Calculated properties

Compound	Symmetry	Case	Method	Remark	Result
Ca2MgPd2(100) slab	#71	t_film = 4.3 Å	r2SCAN	-	electronic density of states near the Fermi level (within about 0.2 eV) 0.422 states/eV per atom
SrPdAuSn2(100) slab	#129	t_film = 4.7 Å	r2SCAN	doubtful	electronic density of states near the Fermi level (within about 0.2 eV) 0.632 states/eV per atom
TiCoGe	Pnma	(100) surface, 6.1 Å film	PBEsol	-	electronic density of states near the Fermi level (within about 0.2 eV) 0.611 states/eV per atom
HfZrCSi	-	thin (110)-oriented layer, ~12 Å thick, indexed on the ordered crystal's axes, outermost Si replaced by Ge	MS-B86bl	-	electronic density of states near the Fermi level (within about 0.2 eV) 0.214 states/eV per atom
ScAl2Si2(10-11) slab	#164	t_film = 9.3 Å	PBEsol	-	electronic density of states near the Fermi level (within about 0.2 eV) 0.383 states/eV per atom
Cs2TaBr2I4(110) slab	#12	t_film = 19.3 Å	vdW-DF2	-	electronic density of states near the Fermi level (within about 0.2 eV) 1.036 states/eV per atom
WC-type ruthenium monoboride(11-20) slab	-	t_film = 5.7 Å	optPBE-vdW	-	electronic density of states near the Fermi level (within about 0.2 eV) 0.700 states/eV per atom
VRhAs	-	thin (100)-oriented layer, ~12 Å thick, outermost As replaced by P	PBEsol	-	electronic density of states near the Fermi level (within about 0.2 eV) 0.690 states/eV per atom; spin polarisation in the vicinity of the Fermi level 14.87 %; maximum site-projected spin moment 0.899 Bohr magnetons